a constant relaxation time in r2SCAN gives K3Au3P2 [R-3m] (temperature: 600, doping: 19) a CRTA Seebeck coefficient α at 600 K for 10¹⁹ cm⁻³ electron doping of -401 μV K⁻¹ and a thermopower at 600 K for 10¹⁹ cm⁻³ hole doping within the constant scattering time approximation of 511 μV K⁻¹.